Calculations on Ba2LaBiO6 [R-3] with HSE06 hybrid DFT yield a theoretical smallest valence-to-conduction band separation at the same k-point of 3.80 eV. As measured, Ba2LaBiO6 (monoclinic double perovskite, C2/m) has an optical gap of 1.77 eV (powder, diffuse reflectance).